Calculated properties

amorphous InGaZnO₄, Zn atom (bonded to 4 O at 1.90 to 2.01 Å), defect-free, melt-quenched sample 8 / LAK on r2SCAN geometries (remark: such values missed their lab check; a learned potential made the glass) / zinc-67 quadrupolar coupling C_Q -13.0 MHz